Calculated properties

- orthorhombic TaVSn (No. 74): DFT-PBEsol lowest optical phonon at the zone centre (negative if imaginary) 30.10 cm⁻¹
- zinc-blende BeS (No. 216), +2% (110) biaxial strain: DFT-PBEsol lowest optical phonon at the zone centre (negative if imaginary) 540.8 cm⁻¹
- orthorhombic BaSr (No. 65): DFT-r2SCAN lowest optical phonon at the zone centre (negative if imaginary) 34.95 cm⁻¹, electron-phonon coupling constant λ 0.217, electrons' mean free path at 300 K 14.14 nm
- Zn7S3Te4 (Imm2), +3% shear strain between [001] and [100]: Stillinger-Weber (force field) lowest optical phonon at the zone centre (negative if imaginary) 44.18 cm⁻¹
- rhombohedral La2PtSe (No. 166): PET-OMat-S (machine-learned potential) lowest optical phonon at the zone centre (negative if imaginary) 65.66 cm⁻¹
- tetragonal BiSeO (No. 139): DFT-r2SCAN lowest optical phonon at the zone centre (negative if imaginary) 48.97 cm⁻¹
- FrScSe2 (P63/mmc): PET-MAD-S 1.6 (machine-learned potential) lowest optical phonon at the zone centre (negative if imaginary) 30.71 cm⁻¹
- orthorhombic CsHgZn3As3 (No. 25): PET-OMAD-S (machine-learned potential) lowest optical phonon at the zone centre (negative if imaginary) -42.61 cm⁻¹
- Sc2AlN3 (I4/mmm), +2.25% uniaxial strain along [001]: DFT-r2SCAN (remark: doubtful: two programs disagree under PBEsol) lowest optical phonon at the zone centre (negative if imaginary) 90.94 cm⁻¹
- orthorhombic Sr2CdSi (No. 38): HSEsol lowest optical phonon at the zone centre (negative if imaginary) 81.79 cm⁻¹
- monoclinic H2Ba2SOI2 (No. 8), lattice parameters set to H2Pb2SOI2 values: rVV10 lowest optical phonon at the zone centre (negative if imaginary) -184.6 cm⁻¹
- scheelite-type ScVO4 (No. 88), +1.5% (001) biaxial strain, out-of-plane dimension fixed: DFT-r2SCAN lowest optical phonon at the zone centre (negative if imaginary) 175.4 cm⁻¹, mean electronic relative permittivity 5.497, long-wavelength refractive index (mean over directions) 2.345, birefringence (extraordinary less ordinary index) -0.165
- monoclinic CdZnSeTe (No. 9): DFT-r2SCAN lowest optical phonon at the zone centre (negative if imaginary) 46.93 cm⁻¹
- trigonal ScIn5N6 (No. 156): DFT-r2SCAN lowest optical phonon at the zone centre (negative if imaginary) 49.41 cm⁻¹, mean lattice thermal conductivity at 300 K 63.47 W/(m K), lattice thermal conductivity across the c axis at 300 K 76.49 W/(m K), mean lattice thermal conductivity at 300 K with a single isotope of each element 63.93 W/(m K)
- trigonal GaAl3SbAs3 (No. 156): PET-OMat-S+D3(BJ) (machine-learned potential) lowest optical phonon at the zone centre (negative if imaginary) 43.50 cm⁻¹
- VW (Fd-3m), +1.5% biaxial strain in the (111) plane: DFT-HSE06 lowest optical phonon at the zone centre (negative if imaginary) 192.0 cm⁻¹
- hexagonal CdS, -0.75% [1-100] uniaxial strain: DFT-HSE06 lowest optical phonon at the zone centre (negative if imaginary) 45.32 cm⁻¹
- orthorhombic La2Ag2Al (No. 71): DFT-HSE06 lowest optical phonon at the zone centre (negative if imaginary) 59.34 cm⁻¹
- orthorhombic BaCaCu4Si4 (No. 65): MACE-MPA-0 (machine-learned potential) lowest optical phonon at the zone centre (negative if imaginary) 62.20 cm⁻¹
- B19 TiPt (No. 51), +1% (001) biaxial strain: EAM (force field) lowest optical phonon at the zone centre (negative if imaginary) 53.80 cm⁻¹
- trigonal SrRuIrS6 (No. 149): SevenNet-l3i5 (machine-learned potential) lowest optical phonon at the zone centre (negative if imaginary) -46.77 cm⁻¹
- tetragonal CaRu2Al3 (No. 123): DFT-HSE06 lowest optical phonon at the zone centre (negative if imaginary) 99.54 cm⁻¹
- tetragonal In3PTe2 (No. 139): MACE-MPA-0 (machine-learned potential) (remark: doubtful: it relaxed to a cell whose proportions differ from the given one's by over 8%) lowest optical phonon at the zone centre (negative if imaginary) 30.33 cm⁻¹
- L12 CrNi3 (No. 221), +1% [001] uniaxial strain: DFT-r2SCAN lowest optical phonon at the zone centre (negative if imaginary) 216.8 cm⁻¹